Calculated properties

FePd$_2$Cu [I4/mmm], (1 0 0) facet, 9.7 Å thick film by DFT-r2SCAN -> D(E) averaged from about 0.2 eV below to about 0.2 eV above E$_F$ 0.589 states/eV per atom, spin polarization P close to the Fermi level -66.69 %, maximum site-projected spin moment 3.503 Bohr magnetons
CrRu$_3$ [P6$_3$/mmc], (0001) facet, 8.4 Å thick film by WC -> D(E) averaged from about 0.2 eV below to about 0.2 eV above E$_F$ 1.083 states/eV per atom
Ag6Al, (101) film, about 9 Å thick ({771} on the underlying cubic axes), with Cu for the outermost Ag by DFT-PBEsol (remark: doubtful) -> D(E) averaged from about 0.2 eV below to about 0.2 eV above E$_F$ 0.302 states/eV per atom
TaNbC2 [I41/amd] by PBEsol+SOC -> D(E) averaged from about 0.2 eV below to about 0.2 eV above E$_F$ 0.349 states/eV per atom
Hf$_3$Si [Pm-3m] by DFT-HSE06 -> D(E) averaged from about 0.2 eV below to about 0.2 eV above E$_F$ 0.561 states/eV per atom, mean magnitude of the group velocity on the Fermi surface 4.889 10⁵ m/s
Nb$_3$VTe$_8$ [R-3m], ultrathin sheet, 1-layer-thick film by rVV10 (remark: not the ground state) -> D(E) averaged from about 0.2 eV below to about 0.2 eV above E$_F$ 0.501 states/eV per atom, spin polarization P close to the Fermi level 5.73 %, maximum site-projected spin moment 1.745 Bohr magnetons
Cr$_3$Pd$_2$ [I4/mmm], (1 1 0) facet, 7.8 Å thick film by MS-B86bl -> D(E) averaged from about 0.2 eV below to about 0.2 eV above E$_F$ 0.911 states/eV per atom
Mg$_2$LaZn$_4$ [I4/mmm], (1 0 0) facet, 6.9 Å thick film by DFT-r2SCAN (remark: doubtful) -> D(E) averaged from about 0.2 eV below to about 0.2 eV above E$_F$ 0.763 states/eV per atom
MnSeTe [P3m1], ultrathin sheet, 3 monolayers by DFT (LDA) -> D(E) averaged from about 0.2 eV below to about 0.2 eV above E$_F$ 0.697 states/eV per atom, spin polarization P close to the Fermi level -42.32 %, maximum site-projected spin moment 2.478 Bohr magnetons, magnetocrystalline anisotropy energy per unit film area (positive for an easy axis) 1.297 mJ/m², atomic orbital magnetic moment (most magnetic element) 0.050 Bohr magnetons
Ni$_5$As [C2/m], (1 1 0) facet, 12.2 Å thick film by r2SCAN+rVV10 -> D(E) averaged from about 0.2 eV below to about 0.2 eV above E$_F$ 1.327 states/eV per atom
Ag$_5$Al, (10-10)-oriented film, ~9 Å thick ({11-20} of the parent hexagonal lattice) by vdW-DF3-opt1 (remark: doubtful) -> D(E) averaged from about 0.2 eV below to about 0.2 eV above E$_F$ 0.382 states/eV per atom
Rh$_2$Sn [Pnma], (0 0 1) facet, 16.0 Å thick film by DFT-r2SCAN -> D(E) averaged from about 0.2 eV below to about 0.2 eV above E$_F$ 0.809 states/eV per atom
YNbSi [I4/mmm] by optPBE-vdW -> D(E) averaged from about 0.2 eV below to about 0.2 eV above E$_F$ 1.135 states/eV per atom
Ge$_2$SnTe$_4$ [C2/m] by DFT-PBEsol -> D(E) averaged from about 0.2 eV below to about 0.2 eV above E$_F$ 0.375 states/eV per atom, Hill shear modulus 15.36 GPa, polycrystalline Young's modulus (Hill) 40.61 GPa, ν$_{VRH}$ 0.322, polycrystalline longitudinal sound velocity 3.039 km/s, S-wave velocity of the polycrystalline material 1.557 km/s
NiAs-type ScTe, (11-20) facet, 10.1 Å thick film by DFT-PBEsol -> D(E) averaged from about 0.2 eV below to about 0.2 eV above E$_F$ 0.871 states/eV per atom
La$_2$Al$_2$Ge [Cmcm], (1 0 0) facet, 8.2 Å thick film by rMS-RPBEl (remark: doubtful: the cells may differ in a second way, such as a distortion that only some of them made, so their differences needn't come from the stated change) -> D(E) averaged from about 0.2 eV below to about 0.2 eV above E$_F$ 0.521 states/eV per atom
TiNb7 [I4/mmm], (100) surface, 11.5 Å film by AM05 -> D(E) averaged from about 0.2 eV below to about 0.2 eV above E$_F$ 1.533 states/eV per atom
TiV$_2$, (110)-oriented film, ca. 9 Å thick, outermost titanium exchanged for hafnium by DFT-HSE06 -> D(E) averaged from about 0.2 eV below to about 0.2 eV above E$_F$ 0.985 states/eV per atom
IrBi2 intermetallic [C2/m] by vdW-DF-C09 -> D(E) averaged from about 0.2 eV below to about 0.2 eV above E$_F$ 0.503 states/eV per atom
YbCu2Si2 [I4/mmm] by DFT-PBEsol -> D(E) averaged from about 0.2 eV below to about 0.2 eV above E$_F$ 1.202 states/eV per atom
MnFe$_3$PtPd [Pmm2] by vdW-DF -> D(E) averaged from about 0.2 eV below to about 0.2 eV above E$_F$ 0.782 states/eV per atom, spin polarization P close to the Fermi level -51.03 %, maximum site-projected spin moment 3.408 Bohr magnetons
Fe$_3$Co$_2$Ni [P4mm] by HISS -> D(E) averaged from about 0.2 eV below to about 0.2 eV above E$_F$ 0.363 states/eV per atom, spin polarization P close to the Fermi level -50.75 %, maximum site-projected spin moment 3.134 Bohr magnetons
FeCo$_4$Ni$_4$ [I4/mmm] by PBEsol+SOC -> D(E) averaged from about 0.2 eV below to about 0.2 eV above E$_F$ 1.043 states/eV per atom, maximum site-projected spin moment 2.632 Bohr magnetons, largest magnitude of the atomic orbital moment μ$_L$ 0.076 Bohr magnetons
Mg5La4Y [P4/mmm] by r2SCAN+SOC -> D(E) averaged from about 0.2 eV below to about 0.2 eV above E$_F$ 1.085 states/eV per atom
BaPd$_2$Au$_4$ [I4/mmm], (1 0 0) facet, 10.5 Å thick film by DFT-PBEsol -> D(E) averaged from about 0.2 eV below to about 0.2 eV above E$_F$ 0.401 states/eV per atom
B2 TiRu [Pm-3m] by DFT-r2SCAN -> D(E) averaged from about 0.2 eV below to about 0.2 eV above E$_F$ 0.232 states/eV per atom, mean magnitude of the group velocity on the Fermi surface 6.952 10⁵ m/s
TaMo$_5$ [P-3m1], (10-10) facet, 15.5 Å thick film by DFT-r2SCAN (remark: doubtful) -> D(E) averaged from about 0.2 eV below to about 0.2 eV above E$_F$ 0.644 states/eV per atom
Au2Ga2Sn [P63/mmc], (0001) surface, 19.1 Å film by r2SCAN+SOC (remark: doubtful) -> D(E) averaged from about 0.2 eV below to about 0.2 eV above E$_F$ 0.329 states/eV per atom
MoRu$_4$Al$_3$ [I4/mmm], (1 0 0) facet, 6.4 Å thick film by DFT-r2SCAN -> D(E) averaged from about 0.2 eV below to about 0.2 eV above E$_F$ 0.827 states/eV per atom
Mn$_2$Ga$_3$ [P4/m], (1 1 0) facet, 8.5 Å thick film by HISS (remark: doubtful) -> D(E) averaged from about 0.2 eV below to about 0.2 eV above E$_F$ 0.304 states/eV per atom, spin polarization P close to the Fermi level -2.94 %
GeP [R-3m], ultrathin sheet, 4 monolayers by DFT (LDA) -> D(E) averaged from about 0.2 eV below to about 0.2 eV above E$_F$ 0.049 states/eV per atom
IrGeSe, (001)-oriented film, ≈14-Å-thick layer with the outermost Se substituted by S, indices in the ordered crystal's lattice basis by DFT (LDA) -> D(E) averaged from about 0.2 eV below to about 0.2 eV above E$_F$ 0.239 states/eV per atom